InGa₄N₂As₃ [R3m, #160], uniaxial strain ∥ [112̄0]: +1.2%; PBEsol; mean transverse strain: -0.337 %
Au₃Cu₂ [P3̄m1, #164], uniaxial strain ∥ [112̄0]: +2.4%; r2SCAN; mean transverse strain: -1.147 %
Ir₃Co₄ [R3m, #160], uniaxial strain ∥ [11̄00]: -2%; PBEsol; mean transverse strain: 0.511 %
Eu2O2Se [P-3m1], +1.5% uniaxial strain along [11-20]; PBEsol; mean transverse strain: -0.497 %
InSbSSe₂ [P3m1, #156], uniaxial strain ∥ [112̄0]: +1%; r2SCAN+D3(BJ); mean transverse strain: -0.319 %
1T-NbSe₂, uniaxial strain ∥ [112̄0]: +1.2%; r2SCAN+D3(BJ); mean transverse strain: -0.258 %
InCuAl₂O₄ [P6̄m2, #187], uniaxial strain ∥ [112̄0]: -1.5%; PBEsol; mean transverse strain: 0.271 %
SnMg₂F₆ [P6̄2m, #189], uniaxial strain ∥ [0001]: -0.5%; PBEsol; mean transverse strain: 0.123 %
chalcopyrite AgAlSe2 [I-42d], -0.5% uniaxial strain along [001]; HSE06; mean transverse strain: 0.193 %
alpha-B, uniaxial strain ∥ [112̄0]: +0.8%; HSE06; mean transverse strain: -0.114 %
RhCo₃Al₄ [P4/mmm, #123], uniaxial strain ∥ [001]: +1.5%; r2SCAN; mean transverse strain: -0.410 %
TlSe-type InGaSe2 [I4/mcm], +0.8% uniaxial strain along [110]; r2SCAN; mean transverse strain: -0.198 %
Zr₅BSn₃ [P6₃/mcm, #193], uniaxial strain ∥ [11̄00]: +0.5%; r2SCAN; mean transverse strain: -0.117 %
VSiC2 [P3m1], +0.5% uniaxial strain along [11-20]; r2SCAN; mean transverse strain: -0.116 %
Zn5S3Se2 [R3m], -0.75% uniaxial strain along [0001]; r2SCAN; mean transverse strain: 0.187 %
CsK₂AsO₄ [I4̄2m, #121], uniaxial strain ∥ [110]: -1%; HSE06; mean transverse strain: 0.494 %
SrCuMnGe₂ [I4̄m2, #119], uniaxial strain ∥ [001]: +1%; PBEsol; mean transverse strain: -0.315 %
Rh₂Pd₃ [R3̄m, #166], uniaxial strain ∥ [11̄00]: -0.8%; r2SCAN; mean transverse strain: 0.276 %
Zr₃Pd₂NiAl₃ [P6̄2m, #189], uniaxial strain ∥ [112̄0]: -1%; r2SCAN; mean transverse strain: 0.407 %
AlGeTaO₆ [P4₂nm, #102], uniaxial strain ∥ [001]: +1%; HSE06; mean transverse strain: -0.302 %
PtAuAg₂ [R3̄m, #166], uniaxial strain ∥ [0001]: +2.4%; r2SCAN; mean transverse strain: -0.651 %
ilmenite-type ZnSiO₃, uniaxial strain ∥ [0001]: +2.4%; HSE06; mean transverse strain: -0.299 %
Co₂HfSi₂ [I4/mmm, #139], uniaxial strain ∥ [110]: +3%; r2SCAN; mean transverse strain: -0.674 %
ordered Sn₀.₈Ge₀.₂Te [I4/mmm, #139], uniaxial strain ∥ [001]: +1.5%; r2SCAN; mean transverse strain: -0.029 %
Ruddlesden-Popper Sr₂SnO₄ [I4/mmm, #139], uniaxial strain ∥ [110]: -2%; HSE06; mean transverse strain: 0.545 %
In6AlSb7 [R3m], +1% uniaxial strain along [0001]; r2SCAN; mean transverse strain: -0.216 %
AlB2-type ZrB2 [P6/mmm], -2% uniaxial strain along [1-100]; r2SCAN; mean transverse strain: 0.304 %
BaTa₄C₆ [P4/mmm, #123], uniaxial strain ∥ [110]: +1%; r2SCAN; mean transverse strain: -0.427 %
RaAgSF [P4/nmm, #129], uniaxial strain ∥ [001]: -1.5%; HSE06; mean transverse strain: 0.512 %
tetragonal zircon BiVO₄, uniaxial strain ∥ [001]: +1.5%; HSE06; mean transverse strain: -0.543 %
CrNi6Sb [P4/mmm], -0.8% uniaxial strain along [110]; PBEsol; mean transverse strain: 0.244 %
Zn3In2Se6 [R3], +0.75% uniaxial strain along [11-20]; HSE06; mean transverse strain: -0.227 %